{"compound": "amorphous SiO2 with 4.1 OH per nm²", "system": "MoO2Cl2 adsorbed on a full inhibitor layer of (dimethylamino)trimethylsilane (bound by SiMe3(NMe2) + H* → SiC3H9* + C2H7N; 2.8 per nm²), less one molecule per cell,, 1.45 nm² cell", "method": "transition-state theory on ωB97M-V//r²SCAN+rVV10", "remark": "not checked against measurements; one patch of a glass that a learned potential made; the slab has a lower form; with estimated vibrations", "log10 of the rate coefficient for molecular desorption in s⁻¹ at 250 °C": 12.4}